Calculated properties

AlCoMn2 (F-43m), Zn incorporated on the Al sublattice (Zn_Al), dopant: Zn, 25%; PBEsol+DMFT; largest lasting moment of a d shell in the paramagnet 3.193 μB; largest instantaneous moment of a d shell 3.439 μB
NaFr2AsBr6(110) (Fm-3m), 11.7 Å thin film; hybrid DFT (HSE06); electron affinity 3.41 eV